First-principles data

With DFT-LDA, we obtain for orthorhombic Pca2_1 HfO$_2$ with Al and Y on 3.12% and 3.12% of the cation sites and compensating V_O on 1.56% of the O sites (fully relaxed, one Hf$_{30}$AlYO$_{63}$ special quasirandom structure (SQS), single-domain, x_1 along the long axis and x_3 along P, with P referenced to fluorite) (remark: not checked against measurements) a d$_{33}$ of -2.5 pm/V, a d$_{31}$ of -2.0 pm/V, a d$_{32}$ of -1.8 pm/V, a d$_{15}$ of -1.6 pm/V, a d$_{24}$ of 8.7 pm/V and a d$_{33}$,f of a substrate-clamped film along the c axis of -3.77 pm/V.
Calculations on HfO$_2$:(Sc,V) in the polar Pca2₁ phase, on 6.25% and 6.25% of cation sites respectively (fully relaxed, one Hf$_{28}$Sc$_2$V$_2$O$_{64}$ special quasirandom structure (SQS), single-domain, x_1 along the long axis and x_3 along P, with P referenced to fluorite) with DFT (PBEsol) (remark: not checked against measurements; uncertain, as one strain is very soft) yield a d$_{33}$ of -2.1 pm/V, a d$_{31}$ of -8.0 pm/V, a d$_{32}$ of -2.6 pm/V, a d$_{15}$ of 6.6 pm/V and a d$_{24}$ of 7.0 pm/V.
Calculations on ZrO$_2$:(Ca,Nb) in the polar Pca2₁ phase, on 6.25% and 12.5% of cation sites respectively (fully relaxed, one Zr$_{26}$Nb$_4$Ca$_2$O$_{64}$ special quasirandom structure (SQS), single-domain, x_1 along the long axis and x_3 along P, with P referenced to fluorite) with DFT-LDA (remark: not checked against measurements) yield a d$_{33}$ of -2.1 pm/V, a d$_{31}$ of -1.4 pm/V, a d$_{32}$ of -3.1 pm/V, a d$_{15}$ of -1.0 pm/V, a d$_{24}$ of 12.4 pm/V and a d$_{33}$,f of a substrate-clamped film along the c axis of -3.72 pm/V.
With r2SCAN meta-GGA, we obtain for polar orthorhombic (Pca21) ZrO2 with C on 3.12% of the anion sites and compensating vacancies on 3.12% of the O sites (stress-free, Zr32C2O60 cell, single domain, axis 1 the long one and 3 along the polarization as counted from fluorite) (remark: not checked against measurements) a d$_{33}$ of -0.4 pm/V, a d$_{31}$ of -1.6 pm/V, a d$_{32}$ of -2.6 pm/V, a d$_{15}$ of -1.1 pm/V, a d$_{24}$ of 12.7 pm/V and a d$_{33}$,f of a substrate-clamped film along the c axis of -1.71 pm/V.
Calculations on Hf$_{0.5}$Zr$_{0.5}$O$_2$:(Y,P) in the polar Pca2₁ phase, on 3.12% and 3.12% of cation sites respectively (fully relaxed, one Hf$_{15}$Zr$_{15}$YPO$_{64}$ special quasirandom structure (SQS), single-domain, x_1 along the long axis and x_3 along P, with P referenced to fluorite) with r2SCAN meta-GGA (remark: not checked against measurements) yield a d$_{33}$ of -1.3 pm/V, a d$_{31}$ of -4.6 pm/V, a d$_{32}$ of -2.4 pm/V, a d$_{15}$ of -3.3 pm/V, a d$_{24}$ of 7.8 pm/V and a d$_{33}$,f of a substrate-clamped film along the c axis of -3.44 pm/V.
With r²SCAN+rVV10, we obtain for polar orthorhombic (Pca21) HfO2 with Y on 6.25% of the cation sites and Mo on 3.12% of the cation sites (stress-free, one quasi-random Hf29Y2MoO64 cell, single domain, axis 1 the long one and 3 along the polarization as counted from fluorite) (remark: not checked against measurements) a d$_{33}$ of -2.2 pm/V, a d$_{31}$ of -3.6 pm/V, a d$_{32}$ of -2.1 pm/V, a d$_{15}$ of -2.7 pm/V, a d$_{24}$ of 7.4 pm/V and a d$_{33}$,f of a substrate-clamped film along the c axis of -3.87 pm/V.
Calculations on polar orthorhombic (Pca21) ZrO$_2$ with Ho on 12.5% of the cation sites and compensating vacancies on 3.12% of the O sites (fully relaxed, one Zr$_{28}$Ho$_4$O$_{62}$ special quasirandom structure (SQS), single-domain, x_1 along the long axis and x_3 along P, with P referenced to fluorite) with HSE06 hybrid DFT (remark: not checked against measurements; a more distorted form of the stress-free polar phase is lower) yield a d$_{33}$ of -0.9 pm/V, a d$_{31}$ of -1.1 pm/V, a d$_{32}$ of -2.3 pm/V, a d$_{15}$ of -0.8 pm/V, a d$_{24}$ of 9.5 pm/V and a d$_{33}$,f of a substrate-clamped film along the c axis of -2.03 pm/V.
With HSE06 hybrid DFT, we obtain for wurtzite ZnS with Cd on 33.3% of the cation sites (stress-free, one quasi-random Zn32Cd16S48 cell, single domain) (remark: not checked against measurements) a d$_{33}$ of 3.4 pm/V, a d$_{31}$ of -1.9 pm/V, a d$_{15}$ of -5.2 pm/V and a d$_{33}$,f of a substrate-clamped film along the c axis of 2.03 pm/V.
Calculations on polar orthorhombic (Pca21) HfO$_2$ with Tm on 6.25% of the cation sites and compensating vacancies on 1.56% of the O sites (fully relaxed, one Hf$_{30}$Tm$_2$O$_{63}$ special quasirandom structure (SQS), single-domain, x_1 along the long axis and x_3 along P, with P referenced to fluorite) with r2SCAN meta-GGA (remark: not checked against measurements) yield a d$_{33}$ of -1.5 pm/V, a d$_{31}$ of -3.1 pm/V, a d$_{32}$ of -1.8 pm/V, a d$_{15}$ of -3.0 pm/V, a d$_{24}$ of 6.6 pm/V and a d$_{33}$,f of a substrate-clamped film along the c axis of -2.99 pm/V.
Calculations on polar orthorhombic (Pca21) ZrO$_2$ with Eu on 6.25% of the cation sites and compensating vacancies on 1.56% of the O sites (fully relaxed, one Zr$_{30}$Eu$_2$O$_{63}$ special quasirandom structure (SQS), single-domain, x_1 along the long axis and x_3 along P, with P referenced to fluorite) with r2SCAN meta-GGA (remark: not checked against measurements) yield a d$_{33}$ of -1.1 pm/V, a d$_{31}$ of -1.2 pm/V, a d$_{32}$ of -3.6 pm/V, a d$_{15}$ of -1.1 pm/V, a d$_{24}$ of 11.7 pm/V and a d$_{33}$,f of a substrate-clamped film along the c axis of -2.64 pm/V.
With HSE06 hybrid DFT, we obtain for polar orthorhombic (Pca21) HfO2 with S on 3.12% of the anion sites (stress-free, Hf32O62S2 cell, single domain, axis 1 the long one and 3 along the polarization as counted from fluorite) (remark: not checked against measurements) a d$_{33}$ of -2.4 pm/V, a d$_{31}$ of -3.1 pm/V, a d$_{32}$ of -1.8 pm/V, a d$_{15}$ of -3.0 pm/V, a d$_{24}$ of 6.7 pm/V and a d$_{33}$,f of a substrate-clamped film along the c axis of -3.84 pm/V.
With r2SCAN meta-GGA, we obtain for Cd-doped wurtzite ZnS with Cd on 16.7% of cation sites (zero external stress, random alloy modelled by one Zn$_{40}$Cd$_8$S$_{48}$ SQS, no domain walls) (remark: not checked against measurements) a d$_{33}$ of 2.8 pm/V, a d$_{31}$ of -1.7 pm/V, a d$_{15}$ of -4.8 pm/V and a d$_{33}$,f of a substrate-clamped film along the c axis of 1.64 pm/V.
Calculations on Pca2_1 ZrO$_2$:Mg with 3.12% Mg on the cation sublattice and 1.56% compensating plus 3.12% uncompensated V_O on the O sublattice (fully relaxed, one Zr$_{31}$MgO$_{61}$ special quasirandom structure (SQS), single-domain, x_1 along the long axis and x_3 along P, with P referenced to fluorite) with DFT-LDA (remark: not checked against measurements; functionals disagree widely) yield a d$_{33}$ of -4.8 pm/V and a d$_{33}$,f of a substrate-clamped film along the c axis of -5.04 pm/V.
With r2SCAN meta-GGA, we obtain for HfO$_2$:(Sc,W) in the polar Pca2₁ phase, on 12.5% and 6.25% of cation sites respectively (fully relaxed, one Hf$_{26}$Sc$_4$W$_2$O$_{64}$ special quasirandom structure (SQS), single-domain, x_1 along the long axis and x_3 along P, with P referenced to fluorite) (remark: not checked against measurements) a d$_{33}$ of -1.9 pm/V, a d$_{31}$ of -7.1 pm/V, a d$_{32}$ of -1.8 pm/V, a d$_{15}$ of -6.1 pm/V, a d$_{24}$ of 5.8 pm/V and a d$_{33}$,f of a substrate-clamped film along the c axis of -4.03 pm/V.
Calculations on Hf$_{0.5}$Zr$_{0.5}$O$_2$:(Mg,W) in the polar Pca2₁ phase, on 6.25% and 6.25% of cation sites respectively (fully relaxed, one Hf$_{14}$Zr$_{14}$Mg$_2$W$_2$O$_{64}$ special quasirandom structure (SQS), single-domain, x_1 along the long axis and x_3 along P, with P referenced to fluorite) with DFT (PBEsol) (remark: not checked against measurements) yield a d$_{33}$ of -2.3 pm/V, a d$_{31}$ of -4.7 pm/V, a d$_{32}$ of -1.9 pm/V, a d$_{15}$ of -4.1 pm/V, a d$_{24}$ of 8.9 pm/V and a d$_{33}$,f of a substrate-clamped film along the c axis of -4.21 pm/V.
With r²SCAN+rVV10, we obtain for polar orthorhombic (Pca21) Hf$_{0.75}$Zr$_{0.25}$O$_2$ with Ga on 12.5% of the cation sites and compensating vacancies on 3.12% of the O sites (fully relaxed, one Hf$_{21}$Zr$_7$Ga$_4$O$_{62}$ special quasirandom structure (SQS), single-domain, x_1 along the long axis and x_3 along P, with P referenced to fluorite) (remark: not checked against measurements) a d$_{33}$ of -2.0 pm/V, a d$_{31}$ of -3.0 pm/V, a d$_{32}$ of -2.2 pm/V, a d$_{15}$ of -2.6 pm/V, a d$_{24}$ of 8.4 pm/V and a d$_{33}$,f of a substrate-clamped film along the c axis of -3.48 pm/V.